Computed values

* ferroelectric NbLiO3 (R3c), In substituting for Nb (In_Nb): DFT (r2SCAN) (remark: the spin is unsure) local moment on the In atom (charge +3, in its PAW sphere) 0.00 μB
* gas-phase ion-pair formation e⁻ + ScHEt2 → ScHEt⁺ + C2H5⁻ + e⁻: B2GP-PLYP-D3(BJ)//ωB97X-D3(BJ) (remark: not checked against measurements) thermochemical threshold energy at 0 K 9.10 eV
* WO3 (P21/c), S substituting for O (S_O), site 4e (2 × W, mean bond length 1.97 Å): r2SCAN with HSE06 band edges (remark: a lower state may be missing; a further charge may be stable) highest stable charge 6 e, lowest stable charge 0.00 e
* free pair of neutral silver and cesium atoms, b = 0 trajectory on the lowest electronic state found, as a function of relative translational energy: scalar-relativistic PBE0 (remark: not checked against measurements) distance of closest approach (at 1 eV) 2.234 Å, distance of closest approach (at 3 eV) 2.060 Å, distance of closest approach (at 10 eV) 1.794 Å, distance of closest approach (at 30 eV) 1.527 Å, distance of closest approach (at 100 eV) 1.237 Å, distance of closest approach (at 300 eV) 0.991 Å
* rutile TiO2 with 1 Ba_Ti and 2 H_i per 16-f.u. cell, most stable of the configurations considered, sp. gr. P1, a ≤ b (ideal rutile axes), single domain at 0 K, cell fixed at its stress-free shape and volume: r2SCAN+rVV10 with PBEsol's Born charges and ε∞ (remark: this method missed its lab check; the rutile cell is partly reconstructed; the rutile cell can't hold a distortion that may lower it; the cell is polar, so this may be a frozen ferroelectric's response; undoped rutile TiO2 comes out much too soft) mean static permittivity 105, static permittivity along a 103, static permittivity along b 100, static permittivity along c 112
* amorphous InGaZnO4, O atom (bonded to 1 In and 2 Ga; 2.43 Å from the defect) at an O vacancy (charge +2; the missing O was bonded to 3 In and 1 Ga; nearest metals Ga at 2.1 Å, In at 2.3 Å, In at 2.4 Å, In at 2.5 Å and Zn at 3.1 Å): DFT (r2SCAN) (remark: such values missed their lab check; a learned potential made the glass; includes a lasting rearrangement of the glass) quadrupole coupling C_Q of ¹⁷O 6.96 MHz, field-gradient asymmetry η 0.38
* gas-phase reaction Nb2(CH3O)10 → 2 Nb(CH3O)5: ωB97M-V//PBE0-D3(BJ) (remark: not checked against measurements) dissociation enthalpy at 298 K 149.2 kJ/mol
* Mo(C2H5) adsorbate on Mo(110): rev-vdW-DF2 shortest bond from adsorbate Mo to surface Mo 2.37 Å, shortest bond from adsorbate C to surface Mo 2.42 Å, shortest bond from adsorbate H to surface Mo 2.11 Å, longest Mo-C bond length within the adsorbate 2.60 Å, longest C-H bond length within the adsorbate 1.14 Å, C-C bond length within the adsorbate 1.52 Å
* CoSi2 (Fm-3m), Re substituting for Co (Re_Co): DFT (r2SCAN) (remark: not checked against measurements) formation energy relative to that of Re's most stable site (extreme Co-rich limit, where a native defect costs no energy) 1.19 eV, formation energy relative to that of Re's most stable site (extreme Si-rich limit, where a native defect costs no energy) 0.17 eV, formation energy relative to that of Re's most stable site (chemical potentials midway between their two extremes) 0.64 eV
* bare copper(111), butylphosphonic acid adsorbed, A = 1.48 nm² per cell: r2SCAN+rVV10 molecular adsorption energy (negative if bound) -1.35 eV
* removal of one chlorine atom from an isolated MoCl2(NH2) molecule to leave MoCl(NH2): r2SCAN-D4//ωB97X-D3(BJ) (remark: not checked against measurements) bond dissociation energy at 0 K 4.25 eV
* amorphous InGaZnO_x (In/Ga/Zn molar ratio 4/1/1), Ga atom (bonded to 5 O; 3.56 Å from the defect) at interstitial H (charge -1; as H on metal; nearest metals In at 1.8 Å, In at 2.5 Å, In at 2.9 Å, Zn at 3.3 Å and Zn at 3.5 Å): HSE06 on r2SCAN geometries (remark: such values missed their lab check; a learned potential made the glass; usually not the lowest form at this charge; includes a lasting rearrangement of the glass) quadrupole coupling C_Q of ⁷¹Ga 15.1 MHz
* bare β-Si3N4(0001), reacted GaMe3 (split into Ga (on N) and 3 × CH3 (on Si)), coverage 0.67 per nm²: r2SCAN on r2SCAN+rVV10 geometries (remark: the surface is metastable, as it has a lower form; other products may be lower) shift of the vacuum level by the adsorbate (relative to the adsorbate-free surface) -0.50 eV
* regular Al-O bond near the interface of Al2O3 on Ga-terminated GaAs(001), 1.2 Å into the amorphous Al2O3 from interface 1, the upper cation-terminated (001) face of GaAs against Al2O3, total charge 0, reaction: Al-O + HF → Al-F + H-O: HSE06 + transition-state theory with a kT/h prefactor (remark: one path at one site in one model; the bonds that change differ from those named; may include a change elsewhere in the stack; not checked against measurements) log10 of the zero-point-corrected reverse rate per second (at 125 °C) -6.3, log10 of the zero-point-corrected reverse rate per second (at 400 °C) 1.8
* gas-phase dissociative ionization e⁻ + Zr(SiMe3)Cl3 → Zr(SiMe3)Cl2 + Cl⁺ + 2 e⁻: ωB97M-V//ωB97X-D3(BJ) (remark: not checked against measurements) thermochemical threshold energy at 0 K 18.24 eV
* sixth transition state in the aqueous cleavage of the Si-N bond of Si(NH2)2F-N(SiH3)2 (a cluster model of silicon nitride) by water (helped by H3PO4), 3 further explicit waters, etchant at 1 mol/L, associative path; at this point: H transfer: ωB97M-V/SMD//B3LYP-D4 Si-N Wiberg bond order (bond to the leaving group) 0.53, intrinsic atomic orbital charge on the central Si 1.79 e, intrinsic atomic orbital charge on the leaving N -1.22 e